Mn5NiCo4 (P4/mmm) by r²SCAN => theoretical bandgap 0.0 eV
Mg6STeSe4 (C2/m) by GLLB-SC => theoretical bandgap 3.4 eV
Ta4ZnGaC2 (P-6m2) by r²SCAN => theoretical bandgap 0.0 eV
Ca3MgMo4O16 (C2) by TM => theoretical bandgap 2.8 eV
Al3B2As5(100) surface (Imm2), 7.4 Å thick layer by HSE06 => theoretical bandgap 1.1 eV
ordered Sn0.75Ge0.25Te0.125Se0.875 (I4/mmm) by r²SCAN => theoretical bandgap 0.0 eV
MgCo2B2 (I4/mmm) by AM05 => theoretical bandgap 0.0 eV
TiAlV2C4(010) surface (C2/m), 5.9 Å thick layer by HSEsol => theoretical bandgap 0.0 eV
ZrAg5(110) surface (P4/mmm), 6.2 Å thick layer by HSE06 => theoretical bandgap 0.0 eV
Ti2MnTe6 (C2/m), sheet, 1 layer by HISS => theoretical bandgap 0.0 eV
Cd2SnO4(100) surface (C2/m), 10.0 Å thick layer by GGA-PBEsol => theoretical bandgap 0.9 eV
rock-salt YS(001) surface, 16.4 Å thick layer by r2SCAN+SOC => theoretical bandgap 0.0 eV [lab value: bulk YS (Fm-3m): band gap = 0 eV (a metal, no gap)]